Computed values

r2SCAN on r2SCAN+rVV10 geometries run on hydroxylated (1̄11) face of monoclinic-phase HfO₂ bearing 2.3 terminal and 2.3 bridging OH groups per square nanometer, Hf atom (in Br3Hf; bonded to 3 Br, and to 3 O of the surface) of reacted HfBr4 (split into Br3Hf (on Hf and O) and Br (on Hf)), coverage 0.76 per nm² (remark: other products may be lower) finished: Bader charge of Hf (ground state) = 2.44 e, Bader charge of Hf (with the core hole, counting its charge) = 2.43 e, adsorbate's gain of Bader electrons with the core hole (which overstates the charge transfer) = 0.42